First-principles data

- InGaN2 in R3m: DFT (r2SCAN) formation energy from the elements -0.28 eV/atom
- V6SnSb in Pm-3: DFT (PBEsol) formation energy from the elements -0.19 eV/atom
- hexagonal ZrAuIn in #187: r2SCAN+SOC (remark: doubtful: the cell's symmetry or starting geometry may have kept it from a lower structure) formation energy from the elements -0.51 eV/atom
- monoclinic ordered CuInS0.5Te1.5 in #5: DFT (PBEsol) formation energy from the elements -0.28 eV/atom
- monoclinic CaAgI2Br in #5: DFT (r2SCAN) formation energy from the elements -1.41 eV/atom
- rhombohedral CuGaSi2O6 in #155: DFT (PBEsol) formation energy from the elements -1.93 eV/atom
- SrCu2Ga3 in P6/mmm: vdW-DF3-opt1 formation energy from the elements -0.32 eV/atom
- rhombohedral HgGa4As4S in #160: PET-OMAD-S (machine-learned potential) formation energy from the elements -0.31 eV/atom